When Nb₃TeCl₇ (space group P3̄m1) is calculated with HSE06 + spin-orbit coupling (remark: The electrons are so heavy that they may hop rather than move in bands, which the calculation assumes), the conductivity-to-relaxation-time ratio (undoped, c direction, 900 K) is 0.00020 ×10¹⁸ per Ω m s.
When Bi₂Ge₃Se₆ (space group R3m) is calculated with r2SCAN + spin-orbit coupling (remark: The undoped crystal's own electrons and holes change the coefficient by 10 μV/K or more up to 10²⁰ per cm³ at 300 K, up to 10²¹ at 600 K and up to 10²¹ at 900 K, and the second set's often at heavier doping and lower temperature too. Those values, of which some even have their sign reversed, hang on the overlap, and on giving electrons and holes the same relaxation time. r2SCAN can close a real gap. HSE06 gives these bands no gap), the conductivity-to-relaxation-time ratio (undoped, c direction, 300 K) is 17 ×10¹⁸ per Ω m s, the conductivity-to-relaxation-time ratio (undoped, c direction, 600 K) is 16 ×10¹⁸ per Ω m s and the conductivity-to-relaxation-time ratio (undoped, c direction, 900 K) is 15 ×10¹⁸ per Ω m s.